When the point defect Al_As (site 2 of 2) in Sc₈As₃Se₄ [C2/m] (substituted fraction x = 1/6) is calculated with HSE (remark: doubtful: it includes the strain energy of another functional's geometry), the ΔE_sub is 3.16 eV. When a neutral Sb vacancy in Sc6WSb2 [P31m] (27-atom cell, from the pure elements) is calculated with optB88-vdW (remark: doubtful: it includes the strain energy of another functional's geometry), the formation energy E_f is 3.76 eV. We ran r²SCAN on Na₂RbAs [Pmmn] (remark: doubtful) and found that its hole effective mass (harmonic mean over directions) is 1.159 m_e. We ran GGA-PBEsol on W₂BC₂ [Imm2] and found that its ΔEf is 0.38 eV atom⁻¹. When a (112̄0)-oriented VNb₃N₄ surface [P3m1] (d_slab = 6.2 Å) is calculated with GGA-PBEsol, the valence band maximum below the vacuum level is 4.17 eV. We ran PET-MAD-S 1.6 (machine-learned potential) on Hf4Mo3 [C2/m] and found that its volume is 18.4 Å^3/atom. We ran HSE on the point defect Cl_S (site 1 of 2) in Zn₅S₂SeTe₂ [Cm] (substituted fraction x = 1/6) (remark: doubtful: it includes the strain energy of another functional's geometry) and found that its ΔE_sub is 1.75 eV. When Cl substituting for F (2-fold site) in LiTl4F5 [I4/m] (1 in 15) is calculated with HSE (remark: doubtful: it includes the strain energy of another functional's geometry), the ΔE_sub is 2.49 eV.